First-principles data

## splitting of the silicon model compound Si(SiH$_{3}$)F$_{2}$-SiH$_{3}$ at the Si-Si bond by HF in water, 1 further explicit water, etchant at 1 mol/L, direct path with no adduct
ωB97M-V/SMD//B3LYP-D4 results
remark: this method missed its lab check
gas-phase electronic contribution to ΔG‡ at 25 °C: 162.3 kJ/mol
implicit solvation contribution to the free energy barrier at 25 °C: -96.2 kJ/mol
zero-point energy contribution to the Gibbs free energy of activation at 25 °C: 5.7 kJ/mol
thermal enthalpy correction to ΔG‡ (excluding ZPE) at 25 °C: 0.9 kJ/mol
entropic barrier −TΔS‡ at 25 °C: 41.3 kJ/mol

## aqueous-phase silicon–nitrogen bond hydrolysis assisted by HF in silicon nitride modeled as the SiF$_{3}$-N(SiH$_{3}$)$_{2}$ cluster, 3 added explicit waters, c(etchant) = 1 mol/L, along the associative path
ωB97M-V/SMD//B3LYP-D4 results
remark: this method missed its lab check; a structure keeps a stray imaginary mode; ωB97M-V's Si-N barriers are far below those from measured etch rates
gas-phase electronic contribution to ΔG‡ at 25 °C: 65.1 kJ/mol
implicit solvation contribution to the free energy barrier at 25 °C: 8.3 kJ/mol
zero-point energy contribution to the Gibbs free energy of activation at 25 °C: -4.3 kJ/mol
thermal enthalpy correction to ΔG‡ (excluding ZPE) at 25 °C: -1.9 kJ/mol
entropic barrier −TΔS‡ at 25 °C: 3.8 kJ/mol

## aqueous cleavage of the Ga-O bond of [Ga(OH)3-OSi(OH)3]⁻ (a cluster model of a silicate of Ga) by H2O2 (keeping its O-O bond), microsolvated by 3 extra waters, 1 mol/L etchant, metal binds the entering ligand first
ωB97M-V/SMD//B3LYP-D4 results
remark: this method missed its lab check; the metal has fewer neighbors than in many solids, so may react far more easily than its film; the metal may hold too few waters; ωB97M-V's barriers on metals are below measured ones; forms with a further bridge, which can be much lower, were left out
gas-phase electronic contribution to ΔG‡ at 25 °C: 115.6 kJ/mol
implicit solvation contribution to the free energy barrier at 25 °C: -31.5 kJ/mol
zero-point energy contribution to the Gibbs free energy of activation at 25 °C: -19.3 kJ/mol
thermal enthalpy correction to ΔG‡ (excluding ZPE) at 25 °C: -1.9 kJ/mol
entropic barrier −TΔS‡ at 25 °C: 4.1 kJ/mol

## Si-N hydrolysis in Si(NH$_{2}$)$_{2}$(OH)-NHSiH$_{3}$ (SiN cluster model, aqueous, ethylenediamine-assisted), 3 added explicit waters, c(etchant) = 1 mol/L, along the associative path
ωB97M-V/SMD//B3LYP-D4 results
remark: this method missed its lab check; ωB97M-V's Si-N barriers are far below those from measured etch rates
gas-phase electronic contribution to ΔG‡ at 25 °C: 26.3 kJ/mol
implicit solvation contribution to the free energy barrier at 25 °C: -32.6 kJ/mol
zero-point energy contribution to the Gibbs free energy of activation at 25 °C: 11.3 kJ/mol
thermal enthalpy correction to ΔG‡ (excluding ZPE) at 25 °C: -6.7 kJ/mol
entropic barrier −TΔS‡ at 25 °C: 67.5 kJ/mol